- TiNbN2 [I41/amd], (001) surface, 4.3 Å film: DFT-PBE mean distance to the nearest neighbour 2.136 Å, distance between the film's outermost nuclei 2.389 Å, shortest distance between two atoms 2.117 Å
- MnCoAl2, (110) film, about 8 Å thick, with Sn for the outermost Al: DFT-PBEsol mean distance to the nearest neighbour 2.465 Å, height between the outermost atoms 6.828 Å, distance from a replaced site to the nearest atom of the rest of the film 2.514 Å
- Zn5S3Se2 [R3m], (11-20) surface, 3.8 Å film: DFT (LDA) mean distance to the nearest neighbour 2.251 Å, distance between the film's outermost nuclei 2.514 Å, shortest distance between two atoms 2.212 Å
- iron monoboride(001) slab [Cmcm], film 5.9 angstroms in thickness: DFT-PBE mean distance to the nearest neighbour 1.926 Å, distance between the film's outermost nuclei 4.342 Å, shortest distance between two atoms 1.774 Å
- beta-Ga2O3 [C2/m], (001) surface, 17.1 Å film: DFT-PBE mean distance to the nearest neighbour 1.875 Å, distance between the film's outermost nuclei 16.22 Å, shortest distance between two atoms 1.813 Å
- C54 titanium disilicide(100) slab [Fddd], film 7.2 angstroms in thickness: DFT-PBE mean distance to the nearest neighbour 2.459 Å, distance between the film's outermost nuclei 5.926 Å, shortest distance between two atoms 2.393 Å
- Be3ZnS2Te2(11-20) slab [R3m], film 9.6 angstroms in thickness: DFT-PBE mean distance to the nearest neighbour 2.223 Å, distance between the film's outermost nuclei 8.424 Å, shortest distance between two atoms 2.018 Å
- indium(110) slab [Fm-3m], film 11.8 angstroms in thickness: DFT-PBE (remark: doubtful) mean distance to the nearest neighbour 3.295 Å, shortest distance between two atoms 3.264 Å
- MgZn2S3(010) slab [Cc], film 11.5 angstroms in thickness: DFT (LDA) mean distance to the nearest neighbour 2.287 Å, distance between the film's outermost nuclei 9.871 Å, shortest distance between two atoms 2.218 Å
- Cd3SSe2(010) slab [Imm2], film 19.1 angstroms in thickness: DFT-PBEsol mean distance to the nearest neighbour 2.552 Å, distance between the film's outermost nuclei 17.39 Å, shortest distance between two atoms 2.482 Å
- BaSeS(010) slab [Cc], film 9.9 angstroms in thickness: DFT-PBE mean distance to the nearest neighbour 2.561 Å, distance between the film's outermost nuclei 8.038 Å, shortest distance between two atoms 2.262 Å
- Cs2FI(11-20) slab [R-3m], film 9.6 angstroms in thickness: DFT-PBE mean distance to the nearest neighbour 3.095 Å, distance between the film's outermost nuclei 9.399 Å, shortest distance between two atoms 2.822 Å
- WC-type tantalum carbide(11-20) slab, film 6.0 angstroms in thickness: DFT-PBEsol mean distance to the nearest neighbour 2.109 Å, distance between the film's outermost nuclei 4.325 Å, shortest distance between two atoms 2.037 Å
- FeCoTe2(100) slab [Imm2], film 9.8 angstroms in thickness: DFT-PBEsol mean distance to the nearest neighbour 2.454 Å, distance between the film's outermost nuclei 8.129 Å, shortest distance between two atoms 2.338 Å
- Sn2Ge2H, freestanding sheet, outermost H replaced by Br: DFT (LDA) mean distance to the nearest neighbour 2.492 Å, height between the outermost atoms 16.11 Å, distance from a replaced site to the nearest atom of the rest of the film 2.462 Å
- VFe2Co(110) slab [P4/mmm], film 6.1 angstroms in thickness: DFT-PBEsol (remark: doubtful) mean distance to the nearest neighbour 2.389 Å, distance between the film's outermost nuclei 4.099 Å, shortest distance between two atoms 2.357 Å
- AuCu [Pmmn], (100) surface, 8.4 Å film: DFT-PBEsol mean distance to the nearest neighbour 2.550 Å, distance between the film's outermost nuclei 7.018 Å, shortest distance between two atoms 2.481 Å
- gallium phosphide, film, in (110) orientation,, t ≈ 10 Å, outermost P atoms replaced with As: DFT-PBEsol mean distance to the nearest neighbour 2.348 Å, height between the outermost atoms 8.386 Å, distance from a replaced site to the nearest atom of the rest of the film 2.392 Å
- sodium iron arsenide(100) slab [P4/nmm], film 7.9 angstroms in thickness: DFT-PBE (remark: doubtful) mean distance to the nearest neighbour 2.487 Å, distance between the film's outermost nuclei 6.932 Å, shortest distance between two atoms 2.266 Å
- NiPdSi(110) slab [F-43m], film 5.9 angstroms in thickness: DFT-PBE mean distance to the nearest neighbour 2.346 Å, distance between the film's outermost nuclei 3.897 Å, shortest distance between two atoms 2.317 Å
- SnBiSbTe4 [R3m], sheet, 2 layers: rev-vdW-DF2 mean distance to the nearest neighbour 3.060 Å, height between the outermost atoms 25.49 Å, mean spacing of the layers 14.12 Å
- alpha-titanium trichloride [R-3], freestanding sheet, 2-layer-thick film: PBE+D3(BJ) mean distance to the nearest neighbour 2.413 Å, height between the outermost atoms 8.734 Å, mean spacing of the layers 5.907 Å
- TiNbC2(10-10) slab [R-3m], film 3.6 angstroms in thickness: DFT-PBEsol mean distance to the nearest neighbour 2.048 Å, distance between the film's outermost nuclei 2.274 Å, shortest distance between two atoms 2.031 Å
- Ni3Fe(100) slab [I4/mmm], film 5.2 angstroms in thickness: DFT-PBEsol mean distance to the nearest neighbour 2.426 Å, distance between the film's outermost nuclei 3.475 Å, shortest distance between two atoms 2.421 Å